According to HISS, Ge on Si's site near the interface of SiO2 on Si0.75Ge0.25(110) strained to Si (distance to interface 1 = 0.6 Å, in a-SiO<sub>2</sub>, O coordination number 4) (remark: one site in one model; shallow levels aren't counted) has a stable charge across the gap of Si0.75Ge0.25 of 0.00 e.